Computed values

At the ωB97X-D3(BJ) level, gaseous Pd(hfac)⁻ (singlet, anion of: (hexafluoroacetylacetonato)palladium) shows a net atomic charge of palladium in the Hirshfeld scheme of 0.00 e and a Hirshfeld charge on the hexafluoroacetylacetonato ligand of -1 e.